A Ga atom (neighbours O at 1.83, 1.85 and 1.88 Å; H at 1.66 Å; nearest metal Zn at 3.06 Å; 1.66 Å from the defect) at an O vacancy holding one H (charge +1; as H on metal; the missing O was bonded to 1 In, 2 Ga and 1 Zn; nearest metals Ga at 1.8 Å, Zn at 1.9 Å, In at 2.6 Å, Ga at 2.9 Å and Ga at 3.3 Å) in amorphous In-Ga-Zn oxide (In:Ga:Zn = 1:3:6) was studied in LAK ΔSCF on r²SCAN geometries (remark: not checked against measurements; a learned potential made the glass; includes a lasting rearrangement of the glass; without the cell's charged background, about 0.2 eV higher per unit of positive charge), where its Ga 2p chemical shift in binding energy, referenced to the average of all Ga sites in the defect-free film equals 0.38 eV. A Ga atom (neighbours O at 1.82, 1.84 and 1.90 Å; H at 1.56 Å; nearest metal Zn at 3.09 Å; 1.56 Å from the defect) at interstitial H (charge -1; as H on metal; nearest metals Ga at 1.6 Å, Zn at 3.1 Å, Zn at 3.2 Å, Ga at 3.2 Å and Zn at 3.3 Å) in amorphous InGaZnO4 with a low mass density of 5.24 g cm⁻³ was studied in LAK ΔSCF on r²SCAN geometries (remark: not checked against measurements; a learned potential made the glass; usually not the lowest form at this charge; without the cell's charged background, about 0.2 eV higher per unit of positive charge), where its Ga 2p chemical shift in binding energy, referenced to the average of all Ga sites in the defect-free film equals -0.59 eV. Within r²SCAN ΔSCF, a Ga atom (neighbours O at 1.89, 1.92, 1.98, 2.00 and 2.01 Å; nearest metal Ga at 2.93 Å; 3.21 Å from the defect) at interstitial H (charge +1; as a hydroxyl; nearest metals Ga at 2.4 Å, Ga at 2.5 Å, Ga at 2.6 Å, Ga at 2.7 Å and Ga at 3.2 Å) in Ga2O3 in the amorphous state (remark: not checked against measurements; a learned potential made the glass; without the cell's charged background, about 0.2 eV higher per unit of positive charge) is found to have a Ga 2p chemical shift in binding energy, referenced to the average of all Ga sites in the defect-free film of 0.16 eV. A Ga atom (with a share of the trapped electrons; neighbours O at 1.82, 1.83 and 1.91 Å; nearest metal Ga at 2.48 Å; 3.33 Å from the defect) at an O vacancy holding one H (charge -1; as H on metal; the missing O was bonded to 1 In, 1 Ga and 1 Zn; nearest metals Zn at 1.9 Å, In at 2.2 Å, Ga at 2.4 Å, Ga at 3.0 Å and Ga at 3.4 Å) in a-InGaZnO (In:Ga:Zn = 2:1:1) was studied in HSE06 ΔSCF on r²SCAN geometries (remark: not checked against measurements; a learned potential made the glass; metals trap two of the electrons, and in HSE06 such forms are almost never as stable as charge +1; includes a lasting rearrangement of the glass; without the cell's charged background, about 0.2 eV higher per unit of positive charge), where its Ga 2p chemical shift in binding energy, referenced to the average of all Ga sites in the defect-free film equals -0.64 eV. A Ga atom (with a share of the trapped electrons; neighbours O at 1.88, 1.92 and 1.94 Å; nearest metal Ga at 2.41 Å; 3.23 Å from the defect) at interstitial H (charge -1; as a hydroxyl; nearest metals Ga at 2.3 Å, Ga at 2.4 Å, Ga at 2.4 Å, Ga at 2.9 Å and Ga at 3.0 Å) in amorphous oxide of Ga and Zn in the atomic ratio 5:1 was studied in r²SCAN ΔSCF (remark: not checked against measurements; a learned potential made the glass; metals trap two of the electrons, and in HSE06 such forms are almost never as stable as charge +1; without the cell's charged background, about 0.2 eV higher per unit of positive charge), where its Ga 2p chemical shift in binding energy, referenced to the average of all Ga sites in the defect-free film equals -0.59 eV. A Ga atom (neighbours O at 1.85, 1.85, 1.87 and 2.00 Å; nearest metal Ga at 2.91 Å) in a-InGaZnO (In:Ga:Zn = 1:3:2) (quenched, defect-free, sample ID 2) was studied in HSE06 ΔSCF on r²SCAN geometries (remark: not checked against measurements; a learned potential made the glass), where its Ga 2p chemical shift in binding energy, referenced to the average of all Ga sites in the defect-free film equals -0.15 eV. A Ga atom (bonded to 4 O at 1.79 to 1.95 Å; 6.1 Å from the defect's centre; 1.1 Å into the amorphous In3GaZn2O8 from the interface) at an O vacancy with added H (charge +3; 0.3 Å into the amorphous HfO2 from the interface) in a stack of a-HfO2 on a-In3GaZn2O8 was studied in PBEsol ΔSCF on HSE06 geometries (remark: atoms' shifts narrowly missed their lab check; one small model of the interface; includes a wider rearrangement of the stack; atoms move off their sites; the passivant doesn't stay bonded at the defect), where its EB − ⟨EB⟩ for Ga 2p (average taken inside the amorphous In3GaZn2O8 without the defect) equals 0.46 eV, its initial-state contribution to the Ga 2p core-level shift relative to the mean line position inside defect-free amorphous In3GaZn2O8 equals 0.54 eV and its Ga 2p CLS, screening part (ref. mean line inside defect-free a-In3GaZn2O8) equals -0.08 eV. Within LAK ΔSCF on r²SCAN geometries, a Ga atom (neighbours O at 1.81, 1.83, 1.83 and 1.92 Å; nearest metal Zn at 3.24 Å; 2.41 Å from the defect) at interstitial H (charge +1; as a hydroxyl; nearest metals Zn at 2.2 Å, Ga at 2.4 Å, In at 2.5 Å, In at 2.8 Å and In at 2.9 Å) in a-InGaZnO (In:Ga:Zn = 5:1:3) (remark: not checked against measurements; a learned potential made the glass; without the cell's charged background, about 0.2 eV higher per unit of positive charge) is found to have a Ga 2p chemical shift in binding energy, referenced to the average of all Ga sites in the defect-free film of -0.07 eV.